DFT results

DFT (PBEsol) run on Al3B4N6As [R3m, rhombohedral], -0.8% equibiaxial strain in (0001) finished: spectral reflectance at 589 nm = 11.82 %, 589 nm refractive index = 1.997, imaginary part of the refractive index at 589 nm = 0.277, 193 nm refractive index = 2.752, imaginary part of the refractive index at 193 nm = 1.173
DFT (PBEsol) run on delafossite CuInO2 [R-3m, rhombohedral], +1.12% shear deformation between [0001] and [11-20] (remark: doubtful) finished: hole conductivity effective mass (directional harmonic mean) = 3.090 m0
DFT (r2SCAN) run on calcium niobium oxide Ca3Nb2O8 [R-3m, rhombohedral] finished: mean atomic volume = 14.5 Å3/atom
DFT (PBEsol) run on In4BNP4 [R3m, rhombohedral], ε_[0001] = -1.2%, uniaxial finished: mean atomic volume = 20.3 Å3/atom
DFT (r2SCAN) run on LaLuAsBi [R3m], -1.5% biaxial strain in the (0001) plane finished: mean atomic volume = 29.0 Å3/atom
PET-OMat-S (machine-learned potential) run on Cd3Be2Se5 [Imm2] finished: polycrystalline shear modulus in the Voigt-Reuss-Hill approximation = 23.89 GPa, Young's modulus (Voigt–Reuss–Hill average) = 62.39 GPa, Poisson's ratio (Voigt–Reuss–Hill average) = 0.306, v_L (polycrystal) = 4.068 km/s, aggregate shear-wave velocity V_S = 2.152 km/s, Debye temperature from elastic wave velocities = 247.8 K
PET-OMat-S (machine-learned potential) run on Mn-Fe-Co-Ni compound Mn2Fe4CoNi5 [Pmm2, orthorhombic], ε_[010] = +1%, uniaxial finished: mean atomic volume = 11.1 Å3/atom
DD-r2SCANH run on TlCdSbBr6 [P312] finished: theoretical E_g^dir = 4.014 eV
HSE12 run on lanthanum tin nitride La3SnN2 [I4/mmm, tetragonal], in the unit cell of La3SnO2 finished: density of states N(E) averaged over approximately E_F ± 0.2 eV = 0.295 states/eV per atom
r2SCAN+D3(BJ) run on AgSbS16F6 [C2/c, monoclinic], at p = 1.5 GPa finished: distance from antimony to the furthest atom in its first coordination sphere = 1.901 Å, dilatation ΔV/V = -7.944 %
r2SCAN+D3(BJ) run on Hf2Zr2Se7Te [Cm], +1% uniaxial strain along [001] finished: E_strain = 0.863 meV/atom, axial stress under uniaxial loading (tensile positive) = 1.060 GPa
PBE+U run on strontium cobalt tungsten oxide Sr4Co6WO16 [Fmm2, orthorhombic] finished: theoretical band gap on the k-point mesh, which may exceed the true gap (0 if below 0.1 eV) = 1.24 eV